First-principles data

- the gas-phase dissociative ionization e⁻ + CF3CF2CHF2 → CHF2CFCF3 + F⁺ + 2 e⁻, parent molecule: 1,1,1,2,2,3,3-heptafluoropropane: r2SCAN-D4//ωB97X-D3(BJ) thermochemical threshold E_th(0 K) 22.34 eV
- dissociative electron ionisation of an isolated OsO3F2 molecule into OsO3F⁺, atomic fluorine and 2 outgoing electrons: r2SCAN-D4//ωB97X-D3(BJ) (remark: not checked against measurements) thermochemical threshold E_th(0 K) 12.70 eV
- gas-phase ion-pair formation e⁻ + InMe2Br → InMeBr⁺ + CH3⁻ + e⁻: PBE0-D3(BJ)//ωB97X-D3(BJ) (remark: not checked against measurements) thermochemical threshold E_th(0 K) 9.44 eV
- Mg–I bond cleavage on electron attachment to gas-phase MgI giving I⁻ and neutral Mg: B2GP-PLYP-D3(BJ)//ωB97X-D3(BJ) (remark: not checked against measurements) thermochemical threshold E_th(0 K) -0.93 eV
- gas-phase ion-pair formation e⁻ + GaMe3(PH3) → GaMe3⁻ + PH3⁺ + e⁻: ωB97M-V//ωB97X-D3(BJ) (remark: not checked against measurements) thermochemical threshold E_th(0 K) 10.29 eV
- dissociative electron ionisation of an isolated ZnCl(NiPr2) molecule into Zn(NiPr2)⁺, atomic chlorine and 2 outgoing electrons: PBE0-D3(BJ)//ωB97X-D3(BJ) (remark: not checked against measurements; a ground state's spin is unsure) thermochemical threshold E_th(0 K) 11.44 eV
- electron-induced dipolar dissociation (DD) of an isolated ReCl molecule into Re⁺ and Cl⁻: ωB97M-V//ωB97X-D3(BJ) (remark: not checked against measurements; unsure, as CCSD(T) disagrees; includes a large, rough spin-orbit shift; a ground state's spin is unsure) thermochemical threshold E_th(0 K) 7.76 eV
- the gas-phase dissociative ionization e⁻ + WCl5(C2H4) → WCl5⁺ + C2H4 + 2 e⁻: r2SCAN-D4//ωB97X-D3(BJ) (remark: not checked against measurements) thermochemical threshold E_th(0 K) 8.67 eV
- loss of Br⁻ from MoO2ClBr on gas-phase electron attachment to leave neutral MoO2Cl: CCSD(T)//ωB97X-D3(BJ) (remark: not checked against measurements; some of this molecule's thresholds have a large triples correction) thermochemical threshold E_th(0 K) 0.31 eV
- the gas-phase dissociative electron attachment e⁻ + SiMe(OH) → SiMe⁻ + OH: r2SCAN-D4//ωB97X-D3(BJ) (remark: not checked against measurements) thermochemical threshold E_th(0 K) 4.08 eV
- dipolar dissociation (DD) channel e⁻ + SiHI → H⁻ + [SiI]⁺ + e⁻ (gas phase): r2SCAN-D4//ωB97X-D3(BJ) (remark: not checked against measurements) thermochemical threshold E_th(0 K) 9.58 eV
- gas-phase dissociative ionization e⁻ + ZnMe(OCH2CF3) → ZnMe + OCH2CF3⁺ (rearranged) + 2 e⁻: PBE0-D3(BJ)//ωB97X-D3(BJ) (remark: not checked against measurements) thermochemical threshold E_th(0 K) 11.74 eV
- gas-phase ion-pair formation e⁻ + GeH(vinyl) → Ge(vinyl)⁺ + H⁻ + e⁻: ωB97M-V//ωB97X-D3(BJ) (remark: not checked against measurements) thermochemical threshold E_th(0 K) 8.91 eV
- electron-impact fragmentation of free [AlF3]2 into the AlF3⁺ cation and the AlF3⁻ anion: r2SCAN-D4//ωB97X-D3(BJ) (remark: not checked against measurements) thermochemical threshold E_th(0 K) 14.86 eV
- gas-phase dissociative ionization e⁻ + MoCp → Mo⁺ + Cp + 2 e⁻: r2SCAN-D4//ωB97X-D3(BJ) (remark: not checked against measurements) thermochemical threshold E_th(0 K) 9.57 eV
- H atom elimination from gaseous SiH2=NH upon electron capture to leave the SiH2N⁻ anion, parent molecule: silanimine: r2SCAN-D4//ωB97X-D3(BJ) (remark: not checked against measurements) thermochemical threshold E_th(0 K) 2.82 eV
- gas-phase dissociative ionization e⁻ + Mo(MeCp)(CO)2 → Mo(CO)2 + MeCp⁺ + 2 e⁻: PBE0-D3(BJ)//ωB97X-D3(BJ) (remark: not checked against measurements; a ground state's spin is unsure) thermochemical threshold E_th(0 K) 12.18 eV
- dissociative ionization of gaseous InHBr2 into InBr2 + H⁺ + 2 e⁻ by electron impact: PBE0-D3(BJ)//ωB97X-D3(BJ) (remark: not checked against measurements) thermochemical threshold E_th(0 K) 16.27 eV
- dissociative ionization of gaseous SbO2F into SbO2 + F⁺ + 2 e⁻ by electron impact: ωB97M-V//ωB97X-D3(BJ) (remark: not checked against measurements) thermochemical threshold E_th(0 K) 20.99 eV
- dipolar dissociation (DD) channel e⁻ + MoCl3I → I⁻ + [MoCl3]⁺ + e⁻ (gas phase): CCSD(T)//ωB97X-D3(BJ) (remark: not checked against measurements; some of this molecule's thresholds have a large triples correction) thermochemical threshold E_th(0 K) 8.12 eV
- the gas-phase dissociative electron attachment e⁻ + n-C3F7OCF=CF2 → CF2OCFCF2⁻ + C2F5, parent molecule: perfluoro(propyl vinyl ether): r2SCAN-D4//ωB97X-D3(BJ) (remark: not checked against measurements) thermochemical threshold E_th(0 K) 1.57 eV
- gas-phase DEA pathway from PO(OH)2 to O plus a P(OH)2⁻ ion consisting of weakly bound subunits: B2GP-PLYP-D3(BJ)//ωB97X-D3(BJ) (remark: not checked against measurements; a ground state's spin is unsure) thermochemical threshold E_th(0 K) 4.70 eV
- gas-phase ion-pair formation e⁻ + pyrrolidine → NC4H8⁺ (rearranged) + H⁻ + e⁻: B2GP-PLYP-D3(BJ)//ωB97X-D3(BJ) (remark: not checked against measurements) thermochemical threshold E_th(0 K) 8.44 eV
- the gas-phase ion-pair formation e⁻ + FeCp(CO) → FeCp⁻ + CO⁺ + e⁻: ωB97M-V//ωB97X-D3(BJ) (remark: not checked against measurements) thermochemical threshold E_th(0 K) 15.03 eV